DFT results

Cs2MnO4 in Cc by r2SCAN+U -> electron effective mass 12.00 m_e